First-principles data

At the PET-OMat-S (machine-learned potential) level, the neutral Nb vacancy (VNb) (site 1 of 4) in Nb4MoCN4 (P3m1, #156) (40-atom cell, from the pure elements) shows a defect formation energy of 4.1 eV.

According to r²SCAN, Rb2Bi2O5 (P1, #1) (remark: doubtful: a reported test of magnetic order or of stability may not show what is said of it) has a volume per atom of 21 A^3/atom.